We ran r2SCAN on N-doped Pca2₁ Hf0.5Zr0.5O2 with N substituting on 3.12% of the anion sublattice and compensating O vacancies on 1.56% of O sites (stress-free, one SQS (Hf16Zr16O61N2), homogeneous switching, polar layers become spacers and spacers become polar) (remark: the same calculation in r2SCAN+rVV10 missed its lab check; real films switch at far lower fields) and found that its theoretical intrinsic coercivity from the steepest slope of the polarization-reversal path, forward is 12.8 MV/cm and its intrinsic coercive field from the maximum slope of the switching path, backward is 8.5 MV/cm.